Simulation summary

With r2SCAN+rVV10, we obtain for CsRbSn₂As₂ (space group P3m1) a volume of 34.1 Å³ per atom.

With r2SCAN meta-GGA, we obtain for BiMgTiO5 (space group P21/c) a net magnetic moment of 0.00 μB per atom.

Calculations on Co₂FeSi (space group P4/mmm) with r2SCAN meta-GGA yield a mean Bader basin volume (Co) of 11.2 Å³, a mean Bader basin volume (Fe) of 9.9 Å³ and a mean Bader basin volume (Si) of 11.7 Å³.

With r2SCAN+rVV10, we obtain for AgSb (space group Cmcm) a permittivity at 633 nm (ε1) of -8.0 and a permittivity at 633 nm (ε2) of 16.

Calculations on Fe(SCN)₂ (space group C2/m) with r2SCAN+rVV10 yield a shear modulus of 13.3 GPa, a Young's modulus of 34.2 GPa, a Poisson ratio of 0.28, a density of 2.49 g/cm³, a hydrostatic bulk modulus of 21.5 GPa and a universal anisotropy index of 5.0.

Calculations on V₆Cr₂Ga (space group C2/m) with r2SCAN meta-GGA yield a bulk modulus of 121 GPa.

With r2SCAN meta-GGA, we obtain for LaCuGa₂ (space group Cmmm) a mean Bader basin volume (La) of 22.9 Å³, a mean Bader basin volume (Cu) of 16.4 Å³ and a mean Bader basin volume (Ga) of 21.1 Å³.

Calculations on KNaZnTe2 (space group C2/c) with r2SCAN+rVV10 yield an electrons per atom (filled shells, K 3p) of 6.0, a band centre from the valence band top (filled shells, K 3p) of -14.05 eV, an electrons per atom (filled shells, Zn 3d) of 10, a band centre from the valence band top (filled shells, Zn 3d) of -6.49 eV, an electrons per atom (filled shells, Te 5s) of 1.8 and a band centre from the valence band top (filled shells, Te 5s) of -10.22 eV.